DFT results

Formula & Space group & Functional & Result & observed \\
\hline
AcCoPb2 & Cmcm & DFT (PBEsol) & formation energy -0.2 eV per atom & - \\
trigonal GaYBr & P$\bar{3}$m1, No. 164 & r2SCAN+rVV10 & volume 26 Å³ per atom & - \\
orthorhombic SbCl$_{3}$ & Pnma, No. 62 & r2SCAN+D3 & hole mass in the heaviest direction 2.914 mₑ; holes' distance to the next band at their edge 0.02 eV; ratio of the heavier carrier's mean mass to the lighter one's 1.96; mean mass of the heavier carrier 2.49 mₑ & - \\
monoclinic LiSb$_{3}$O$_{8}$ & P2$_{1}$/c, No. 14 & r2SCAN meta-GGA & magnetic moment 0.0 μB per atom & - \\
orthorhombic VCs$_{3}$S$_{4}$ & Pnma, No. 62 & an independent-particle absorption spectrum (r2SCAN+rVV10, shifted to HSE06's gap) & electronic permittivity by independent particles 4.41; long-wave birefringence by independent particles 0.019; long-wave refractive index by independent particles 2.10; Abbe number 6.7; spread of the onset of absorption between polarisations 0.01 eV; calculated height of the onset of absorption above the band gap 0.08 eV & - \\
orthorhombic Cu$_{2}$BaSe$_{2}$ & Pnma, No. 62 & r2SCAN, of the electrons alone, at long wavelengths & refractive index 3.000; birefringence 0.210 & - \\
orthorhombic Cu$_{2}$SiSeS$_{2}$ & Imm2, No. 44 & r2SCAN meta-GGA & electron effective mass 0.37 electron masses & - \\
orthorhombic BiLiRbCsO$_{4}$ & Cmc2$_{1}$, No. 36 & r2SCAN meta-GGA & volume 20 Å³ per atom & - \\
monoclinic P$_{2}$TeO$_{7}$ & P2$_{1}$/c, No. 14 & r2SCAN+rVV10 & volume 14 Å³ per atom & - \\
RaAc2Sn2GeO10 & P4/mmm & HSE06 hybrid DFT & calculated least direct gap 3.77 eV; density 8.18 g/cm³ & - \\
cubic PbI$_{2}$ & Fd$\bar{3}$m, No. 227 & r2SCAN meta-GGA & electronic permittivity by r2SCAN 5.38 & PbI2 (P-3m1): electronic permittivity 6.1 (in the basal plane, infrared reflectivity) \\
beta-Ge3N4 & P63/m & r2SCAN meta-GGA & hole mass in the heaviest direction 8.36 mₑ; holes' distance to the next band at their edge 0.22 eV; electrons' least distance to the next band, among the states near their edge 1.30 eV; holes' least distance to the next band, among the states near their edge 0.00 eV & - \\